Calculated properties

We ran r²SCAN on an O atom (bonded to 3 In and 1 Zn; 2.89 Å from the defect) at an O vacancy holding one H (charge +1; as H on metal; the missing O was bonded to 2 In and 2 Zn; nearest metals Zn at 1.8 Å, In at 2.2 Å, In at 2.2 Å, Zn at 2.9 Å and Zn at 3.5 Å) in amorphous multicomponent oxide with In, Ga and Zn cations in a mole ratio of 5:1:3 (remark: not checked against measurements; a learned potential made the glass; without the cell's charged background, about 0.2 eV higher per unit of positive charge; with the core hole its sign may differ) and found that its initial-state O 1s binding-energy shift (relative to its element's mean in the defect-free film) is 0.13 eV and its initial-state O 1s binding-energy shift (relative to the same atom without the defect) is 0.03 eV.
When an ordered monolayer of the alcohol C10H5F17O (R-OH → RO* + H*, R = 1H,1H,2H,2H-perfluorodecyl, H* on a surface anion) on bare β-Ga2O3(010) (1.46 molecules per nm², 1 per cell) is calculated with BEEF-vdW on rev-vdW-DF2 geometries (remark: this kind of calculation missed its lab check; such changes were mostly too negative; includes a rearrangement of the surface), the change in work function on coating (the step in the vacuum level, with no band bending) is 0.09 eV.